DFT results

We ran a switching path (energies and Berry phases in r2SCAN+rVV10) on PI3 (space group P63cm) and found that its intrinsic coercive field is 9.7 MV/cm.
We ran r2SCAN+rVV10 on CoSeCl (space group Pmmn, orthorhombic) and found that its crystallographic density D_x is 5.09 g/cm^3, its energy above the lowest-energy combination of other phases is 124 meV/atom, its cohesive energy is 3.60 eV/atom and its DOS at E_F is 0.12 per eV per atom.
We ran HSE on Cs2MgZnCl6 (space group Fm-3m) and found that its net magnetization is 0.00 μB/atom.
We ran GGA-PBEsol on Mg2Zn2Mo5N9 (magnesium zinc molybdenum nitride) (space group P-6m2, hexagonal) and found that its average linear CTE at room temperature from full quasi-harmonic PBEsol calculations is 6.7 10⁻⁶/K and its fraction of the positive thermal expansion canceled by negative-Grüneisen modes at room temperature (PBEsol) is 0.0 %.